Calculated properties

When a substitutional nickel impurity at the tantalum site (Ni_Ta) in Ta4N3 (No. 139) (chemically ordered alloy, energetically preferred inequivalent site) is calculated with PBEsol on r²SCAN geometries (remark: not checked against measurements), the Ni impurity formation energy, referenced to bulk Ni and bulk Ta is 1.78 eV.
We ran PBEsol on the step along [010] on the Al-ended (100) surface of RuAl (No. 221) (unreconstructed, one layer high, from the vicinal (201) surface with terraces 6.0 Å wide, second lowest-energy edge termination in PBEsol at midway chemical potentials, whose least coordinated atom is Al with 8 neighbours, with 0.5 fewer Al atoms per period than the crystal and its terraces would have, for the Ru atom with 10 neighbours within 3.09 Å) and found that its outward displacement from the bulk position normal to the vicinal surface is -0.04 Å, its average relative bond-length change Δd/d_bulk is -1.3 % and its centre of the occupied d band (εd − EF) is -1.94 eV.
When the aqueous cleavage of the Si-N bond of Si(NH2)2F-NHSiH3 (a cluster model of silicon nitride) by F⁻ (3 further explicit waters, etchant at 1 mol/L, associative path) is calculated with ωB97M-V/C-PCM//B3LYP-D4 (remark: this method missed its lab check; the change with temperature is unreliable; ωB97M-V's Si-N barriers are far below those from measured etch rates), the log10 of the per-bond transition state theory rate in s⁻¹ at 80 °C in 1 M etchant is 0.6.
We ran RPBE//rev-vdW-DF2 on CHCHC adsorbed on Al-terminated Al3Ti(110) (remark: the same calculation in rev-vdW-DF2 missed its lab check) and found that its formation energy referenced to gas-phase CH4 and H2 is 4.69 eV.
We ran r²SCAN on the hydrogen-chlorine pair (H_i–Cl_C) in 4H-SiC (4H polytype, charge 0, Cs symmetry, local vibrational mode: the highest of 3, mainly a stretch of Si-H) and found that its mode kinetic energy fraction on the defect H is 0.98 and its angle between the c axis and the displacement of the defect H atom is 0 °.
We ran rev-vdW-DF2 on the band of the skeletal bend at Al bonded to six O (mixed with the antisymmetric Al-O stretch of O bonded to two Al and Hf; skeletal bend at Hf bonded to six O; one mode per cell) at the reacting site after the step O-H* + Hf(OMe)4 → O-Hf(OMe)3* + MeOH on hydroxylated α-Al2O3(0001) surface with 15.3 bridging OH groups per nm² (1.4 nm² per periodic cell) (remark: such values missed their lab check in r2SCAN+rVV10; the product may have lower forms; less sure, as it couples to atoms that were held) and found that its wave number (harmonic) is 619 cm-1.
We ran r²SCAN on an O atom (bonded to 3 In; 2.73 Å from the defect) at an O vacancy holding one H (charge -1; as H on metal; the missing O was bonded to 2 In, 1 Ga and 1 Zn; nearest metals Ga at 1.9 Å, Zn at 1.9 Å, In at 2.1 Å, In at 2.3 Å and In at 3.7 Å) in amorphous mixed oxide of indium, gallium and zinc in the atomic proportions 3:1:2 (remark: such values missed their lab check; a learned potential made the glass; metals trap two of the electrons, and in HSE06 such forms are almost never as stable as charge +1) and found that its oxygen-17 quadrupolar coupling C_Q is 4.94 MHz and its electric field gradient asymmetry parameter is 0.56.
We ran r²SCAN+rVV10 on the reaction O-SiH2(NEt2)* + H → O-SiH2(NEtCHMe)* + H2 (hydrogen abstraction by a radical; following O-H* + SiH2(NEt2)2 → O-SiH2(NEt2)* + HNEt2; the grafted Si is bonded to one O of the surface) on low-cristobalite SiO2(101) carrying 4.9 single (Q³) SiOH groups per 100 Å² (A_cell = 1.63 nm²) (remark: not checked against measurements) and found that its reaction energy with reactants and products at infinite separation is -0.55 eV, its energy of reaction with all products still adsorbed, relative to the isolated reactants is -0.59 eV and its energy cost of releasing the product molecule from the surface into the gas phase is 0.04 eV.
We ran binary-encounter-Bethe (BEB) theory on Hartree-Fock orbitals with an ωB97M-V threshold on gaseous 1,3-C4F6 (name: hexafluoro-1,3-butadiene) (remark: not checked against measurements; its ionization threshold is unsure) and found that its total electron-impact ionization cross section at 70 eV is 10.2 Å², its total electron-impact ionization cross section at 100 eV is 11.1 Å², its total electron-impact ionization cross section at 200 eV is 10.3 Å², its total electron-impact ionization cross section at 500 eV is 6.85 Å² and its total electron-impact ionization cross section at 1000 eV is 4.38 Å².
When gaseous ZrFCl⁺ (doublet, cation of: chlorofluorozirconium) is calculated with ωB97X-D3(BJ), the net Hirshfeld charge on the Zr atom is 1.23 e, the net Hirshfeld charge on the F atom is -0.18 e, the net Hirshfeld charge on the Cl atom is -0.05 e, the Hirshfeld spin on Zr is 0.98, the Hirshfeld spin on F is 0.01 and the Hirshfeld spin on Cl is 0.02.
We ran optB88-vdW//rev-vdW-DF2 on the reaction dmbd* + O* → CH3C(CH2)C(CH2)CH2* + OH* on Ru(10-15) (dmbd: 2,3-dimethylbutadiene) (remark: not checked against measurements) and found that its surface reaction energy ΔE, each adsorbate in its own cell is 0.28 eV.
When Sr3Ti2O7 (Ruddlesden-Popper) ((001) film clamped to the lattice of LaNiO3, space group Ccce, the ideal Ruddlesden-Popper cell's axes a ≤ b, single domain at 0 K and fixed strain) is calculated with LDA (remark: the same calculation in r2SCAN+rVV10 missed its lab check), the effective dielectric constant perpendicular to the film plane over a ±1 MV/cm field range is 32.8, the electric-field-induced polarisation normal to the film plane at 1 MV/cm is 2.81 μC/cm2 and the dielectric energy storage density under a field of 1 MV/cm perpendicular to the film is 1.41 J/cm³.
When an ordered monolayer of the carboxylic acid C13H26O2 (R-COOH → RCOO* + ½ H2, R = dodecyl) on clean TiN(100) (4.48 × 10¹⁴ molecules/cm², 2 per cell) is calculated with rev-vdW-DF2 (remark: this kind of calculation missed its lab check; such tilts were far too large), the average tilt of the tails away from the perpendicular to the surface is 37 °.
We ran r²SCAN+rVV10 on iPrOH adsorbed on a free sheet of graphene (non-dissociative adsorption, θ = 0.77 nm⁻²) and found that its shortest nonbonded distance from O of the adsorbed species to C of the substrate surface is 3.25 Å.
We ran transition-state theory on optB88-vdW//r²SCAN+rVV10 on the reaction O-H* + HfCp2Me2 → O-Hf(C5H5)Me2* + CpH (HfCp2Me2 = bis(cyclopentadienyl)dimethylhafnium) on amorphous HfO2 with 6.7 OH per nm² (1.19 nm² cell, gas at 10 Pa) (remark: r2SCAN+rVV10 missed its lab check on sticking probabilities; one patch of a glass that a learned potential made; with estimated vibrations) and found that its common logarithm of the forward reaction rate coefficient (per second, from the adsorbed state) at 250 °C is -0.6.
We ran LAK on r²SCAN geometries on a Ga atom (bonded to 4 O; 3.52 Å from the defect) at an O vacancy holding two H (charge 0; as two H on metals; the missing O was bonded to 1 Ga and 3 Zn; nearest metals Zn at 2.0 Å, Zn at 2.1 Å, Ga at 2.6 Å, Zn at 2.8 Å and Zn at 3.3 Å) in amorphous mixed oxide of indium, gallium and zinc in the atomic proportions 1:3:6 (remark: such values missed their lab check; a learned potential made the glass) and found that its gallium-71 quadrupolar coupling C_Q is -13.7 MHz.
We ran transition-state theory on RPBE with r²SCAN+rVV10's prefactor on a magnesium adatom on molybdenum (110) (remark: the same calculation in r2SCAN+rVV10 missed its lab check on barriers; only a scale, as the barrier is under 3 kT) and found that its hopping rate per path in the easiest direction at 400 °C is 1.4e+11 s⁻¹.
When the added Hf atom (originally bonded to 6 F) carrying 1 H (the surface has 1 F fewer) on HfF4(100) with a single HfF4 unit added (1.52 nm² slab cell) is calculated with r²SCAN+rVV10, the Bader charge on Hf is 2.84 e, the outward relaxation of the Hf atom is -0.50 Å, the shortest Hf-surface bond distance, d_min is 1.97 Å and the remaining back-bond count of the Hf atom to the surface is 4.
We ran RPBE on rescaled r²SCAN geometries on a free-standing 0.47 nm thick (10-10) film of Os (No. 194) (4 atomic planes, top and bottom Os-terminated and truncated 0.79 Å above the next plane, [0001] transport at 300 K) (remark: not checked against measurements) and found that its ballistic conductance per unit width at E − EF = -0.2 eV is 9.86 G₀/nm, its ballistic conductance per unit width at E − EF = -0.1 eV is 9.21 G₀/nm, its ballistic conductance per unit width at E − EF = +0.1 eV is 10.3 G₀/nm and its ballistic conductance per unit width at E − EF = +0.2 eV is 9.27 G₀/nm.
When a single interstitial Ir atom in a-Ru46W28N26 (relaxed from the largest voids, site-averaged) is calculated with r²SCAN (remark: this method missed its lab check; a learned potential made the glass; some hops don't start from their lowest state; single hops understate the barrier to diffusion), the min Em (single hop) is 1.19 eV and the formation energy of the saddle-point configuration of the lowest-barrier hop, with μ_Ir = E(bulk Ir) is 2.17 eV.
When gaseous [GaBr3]2 (name: gallium tribromide dimer) is calculated with ωB97M-V//ωB97X-D3(BJ), the Br 4p character of the excess-electron orbital in the rearranged anion is 57 %, the Ga 4p character of the excess-electron orbital in the rearranged anion is 20 %, the Ga 4s character of the excess-electron orbital in the rearranged anion is 13 %, the excess-electron orbital weight outside the occupied shells of the isolated atoms (rearranged anion) is 9 % and the ⟨r²⟩^(1/2) of the extra electron's orbital in the rearranged anion is 2.6 Å.
We ran rev-vdW-DF2 on HI/Cu(111) (remark: this method missed its lab check) and found that its E_ads (negative if bound) is -0.33 eV.
When gaseous AuMe(N2) (name: (dinitrogen)(methyl)gold) is calculated with binary-encounter-Bethe (BEB) theory on Hartree-Fock orbitals with an ωB97M-V threshold (remark: not checked against measurements; Hartree-Fock's electronic state may differ from DFT's), the σ_max (total electron-impact ionization) is 11.5 Å² and the electron energy E_max at peak ionization cross section is 82 eV.
When an O atom (neighbours Ga at 1.83 Å (which has 4 O), Ga at 1.86 Å (5 O), Zn at 1.95 Å (3 O)) in amorphous InGaZnO4 of low density (5.24 g/cm³) (defect-free, quenched sample 3, 1 eV broadening, energy scale calibrated to ZnO's measured peak) is calculated with LAK with a full core hole on r²SCAN geometries (remark: such values missed their lab check; a learned potential made the glass), the onset energy of the oxygen K-edge NEXAFS spectrum at the 0.25 Mb level is 532.35 eV, the centroid energy of the O K-edge absorption spectrum between 528 and 548 eV is 538.86 eV and the photon energy hν of the single maximum in the O K-edge photoabsorption cross-section is 536.6 eV.